Computed values

optB88-vdW//rev-vdW-DF2 run on Si3H8* → SiH3SiH2SiH2* + H* on Si-terminated CoSi2(111) with 16.1 Si/nm² preadsorbed, supercell area of 1.12 nm² (remark: the same calculation in rev-vdW-DF2 missed its lab check on clean surfaces' barriers; the clean surface's value is doubtful) finished: ΔETS relative to the clean surface (gas-phase reference for both) = 0.32 eV
HSE06 + Boltzmann transport with a constant relaxation time run on WPt2 (space group Immm), r2SCAN structure, axes a < b < c (remark: the same calculation in r2SCAN missed its lab check on Hall coefficients for a constant mean free path; so anisotropic that a polycrystal's value can lie far from the mean) finished: ordinary Hall coefficient R0 at 295 K in a weak field parallel to a (negative for electron-like carriers) = 4.77 ×10⁻¹⁰ m³/C, low-field Hall coefficient R0 for H ∥ b at T = 295 K = 1.03 ×10⁻¹⁰ m³/C, 295 K low-field ordinary Hall coefficient (B along c, electrons negative, holes positive) = 1.65 ×10⁻¹⁰ m³/C, orientationally averaged weak-field ordinary Hall coefficient at 295 K = 2.48 ×10⁻¹⁰ m³/C
HSE06 run on ferroelectric LiNbO3 (space group R3c), Zn on Li's site (remark: the host's gap is unsure; this method missed its lab check) finished: (+/0) donor level above the valence band = 4.71 eV, (+/0) donor level below the conduction band = 0.52 eV
RPBE//rev-vdW-DF2 run on the reaction CH3C(C)CH2* → CH3C(C)CH* + H* on Al-terminated γ-TiAl(110) finished: transition-state energy relative to the adsorbed reactant = 0.93 eV
ωB97M-V/SMD//B3LYP-D4 run on 2nd intermediate of Ge-Sn scission in GeSn wet etching (etchant HF, water solvent, cluster model GeF3-SnH3), 3 further explicit waters, etchant at 1 mol/L, associative path; at this point: adduct finished: Wiberg bond index of the Ge–Sn bond to the leaving group = 0.87, IAO charge on the central Ge atom = 1.38 e, q_IAO(leaving Sn) = 0.51 e, Ge-O Wiberg bond order (new bond) = 0.33
binary-encounter-Bethe (BEB) theory on Hartree-Fock orbitals with an ωB97M-V threshold run on gaseous RhF6, name: rhodium hexafluoride (remark: not checked against measurements; its ionization threshold is unsure; Hartree-Fock's electronic state may differ from DFT's) finished: total ionization cross section at an incident electron energy of 15 eV = 0.0289 Å², total ionization cross section at an incident electron energy of 20 eV = 0.538 Å², total ionization cross section at an incident electron energy of 30 eV = 3.02 Å², total ionization cross section at an incident electron energy of 50 eV = 6.32 Å², total ionization cross section at an incident electron energy of 70 eV = 7.91 Å², total ionization cross section at an incident electron energy of 100 eV = 8.85 Å²
PBE0-D3(BJ)//ωB97X-D3(BJ) run on gaseous Sn(SiH3)2, name: bis(silyl)tin (remark: not checked against measurements) finished: ionization energy without geometry relaxation = 8.17 eV, AIE (cation rearranges) = 7.31 eV, vertical first electron affinity = 1.76 eV, adiabatic electron affinity = 1.95 eV, vertical detachment energy (VDE) of the anion = 2.04 eV
dielectric-dependent range-separated hybrid r²SCAN run on substitutional Pt on the S site in freestanding 1T-PtS2 monolayer (remark: the defect holds the carrier little better than the perfect sheet does; such values missed their lab check) finished: (0/-) acceptor level above the valence band = 3.00 eV, (0/-) acceptor level below the conduction band = 0.16 eV, (0/-1) charge transition level relative to the vacuum level = -4.26 eV
rev-vdW-DF2 run on an adlayer of atomic H on N-terminated ε-TaN(10-11), 1.12 nm² cell (remark: lies above a mixture of thinner and denser layers in rev-vdW-DF2) finished: eΦ at an adsorbate coverage of 10.7 per nm² = 3.94 eV, mean atoms-in-molecules (Bader) net charge per adsorbate at 10.7 per square nanometre = -0.26 e
optB88-vdW//rev-vdW-DF2 run on CH3NC(CH3)NCH2 adsorbed on Ni-terminated δ-Ni2Si(100) (axes b < a < c) (remark: the same calculation in rev-vdW-DF2 missed its lab check on binding energies) finished: harmonic-oscillator adsorption free energy at 10 Pa, 200 °C = -1.27 eV, harmonic-oscillator adsorption free energy at 10 Pa, 300 °C = -0.98 eV, harmonic-oscillator adsorption free energy at 10 Pa, 400 °C = -0.69 eV
r²SCAN on r²SCAN+rVV10 geometries run on a free-standing (101) film of 5 cation layers cut from tetragonal (P42/nmc) ZrO2, indexed on a 3.6 × 3.6 × 5.2 Å cell, in-plane lattice relaxed, with areas as cut, bare (remark: not checked against measurements) finished: E_surf (mean of both faces) = 1.13 J m⁻², energy above the bulk monoclinic (P21/c) polymorph = 399.4 meV per cation, energy of the parent bulk crystal relative to the bulk monoclinic (P21/c) phase = 79.8 meV per cation, abs. face-to-face vacuum-level offset = 0.00 eV
harmonic transition-state theory on RPBE//rev-vdW-DF2 run on SiClN(CH3)2(a) → SiN(CH3)2(a) + Cl(a) step on the C49-TiSi2(021) slab terminated by Si (bulk cell with a < c < b) finished: log10 k_fwd (s⁻¹) at 200 °C = 7.9, log10 k_fwd (s⁻¹) at 300 °C = 9.0, log10 k_fwd (s⁻¹) at 400 °C = 9.7, common logarithm of the rate constant of the back reaction in s⁻¹ per site, at 300 °C and unit coverages = 2.5
RPBE//rev-vdW-DF2 run on CH3N(C)CHC* fragmentation step giving CH3NC* + CHC* on a CoAl(110) slab with an Al/Co mixed termination (remark: not checked against measurements; the program warned about an electronic state) finished: reaction energy at infinite separation of the adsorbed species = 0.43 eV
ωB97X-D3(BJ) run on gaseous Pb(OH)4⁺, doublet, cation of: tetrahydroxolead finished: zero-point vibrational energy = 1.369 eV
PBEsol run on wurtzite Al0.67Sc0.33N with Y on 8.33% of the cation sites, (0001) film at -3% biaxial strain, one quasi-random Al28Sc16Y4N48 cell, single domain (remark: not checked against measurements) finished: e33 = 1.86 C/m2, e31 = -0.70 C/m2, e15 = -0.53 C/m2, piezoelectric stress constant e31,f of a clamped thin film = -1.71 C/m2
ωB97M(2)//PBE0-D3(BJ) run on gas-phase reaction Rh(hfac)(C2H4)2 + NH3 → Rh(NH2)(C2H4)2 + Hhfac, hfac: hexafluoroacetylacetonato (remark: not checked against measurements) finished: 298 K reaction enthalpy = 200.6 kJ mol⁻¹
r²SCAN+rVV10 with HSE06 band edges run on As1 Ge1 Se1 (space group Pnna), interstitial H, at the chemical-potential limit giving the lowest formation energy, Δμ(H) = -0.71 eV (elemental reference) (remark: a lower state may be missing; not checked against measurements) finished: energy of formation for net charge +1 with the electron chemical potential at the VBM = 0.23 eV, energy of formation for net charge 0 with the electron chemical potential at the VBM = 1.95 eV, energy of formation for net charge -1 with the electron chemical potential at the VBM = 3.45 eV, E_form (EF at midgap) = 1.36 eV
harmonic transition-state theory on rev-vdW-DF2 run on CH3CHCHC* → CH2CHCHC* + H* on the Al-terminated Al3Ti(110) surface (remark: this method missed its lab check on barriers) finished: log10 k_fwd (s⁻¹) at 200 °C = 1.5, log10 k_fwd (s⁻¹) at 300 °C = 3.4, log10 k_fwd (s⁻¹) at 400 °C = 4.8, common logarithm of the rate constant of the back reaction in s⁻¹ per site, at 300 °C and unit coverages = 5.7
scalar-relativistic r²SCAN run on pair of neutral Mg and In atoms in vacuum, screened-to-unscreened ratio of the internuclear potential, for the lowest state found (remark: not checked against measurements) finished: interatomic screening function at 0.2 Å separation = 0.249, interatomic screening function at 0.25 Å separation = 0.192, interatomic screening function at 0.3 Å separation = 0.152, interatomic screening function at 0.35 Å separation = 0.124, interatomic screening function at 0.4 Å separation = 0.101, interatomic screening function at 0.45 Å separation = 0.0816
RPBE//r²SCAN+rVV10 run on Cl-adsorbed Cu(100) (θ = 1.0 Cl/nm², initially adsorbate-free surface), reaction Cl(g) → Cl(surface), 1.01 nm² supercell (remark: r2SCAN+rVV10 missed its lab check) finished: mean differential reaction energy over the range from zero to this coverage = -2.93 eV
DD-r²SCAN run on Hf1 O4 Zr1 (space group Pc), vacancy on the O sublattice, 2Hf+2Zr-coordinated O site (mean 2.19 Å), net spin polarization 1 μB in the +1 charge state and 0 μB in the 0 charge state, +1 state taken in its metastable configuration finished: (+/0) donor level above the valence band = 4.26 eV, (+/0) donor level below the conduction band = 2.07 eV
ωB97X-D3(BJ) run on gaseous SbH2Br⁺, doublet, rearranged, cation of: bromodihydridoantimony finished: zero-point vibrational energy = 0.382 eV
RPBE + harmonic transition-state theory on rescaled r²SCAN geometries and vibrations run on Co1 Si1 (space group P213), O interstitial migration (remark: not checked against measurements; most of the impurity would be trapped at vacancies, so a measured diffusivity would be lower) finished: log10 of the diffusion coefficient in m²/s at 100 °C = -18.5, log10 of the diffusion coefficient in m²/s at 400 °C = -13.2, log10 of the diffusion coefficient in m²/s at 800 °C = -10.7, activation energy for diffusion from the Arrhenius slope at 400 °C = 0.88 eV, log₁₀[D₀/(m² s⁻¹)] at 400 °C = -6.6
rev-vdW-DF2 run on 6-atom Ir cluster on α-SiO2(101) (cristobalite) with a surface F density of 4.9 nm⁻², no chemical reaction with the support (remark: the same calculation in r2SCAN+rVV10 missed its lab check; rests on an intact structure that is metastable against reacting with the surface; the flat form isn't level) finished: energy of the heaped or upright form less the flat-lying form = -0.87 eV